DFT results

At the DFT-PBEsol level, BeCu2SiSe4 (Amm2) (remark: doubtful: it relaxed to a cell whose proportions differ from the given one's by over 8%) shows a volume of 19.5 Å³/atom.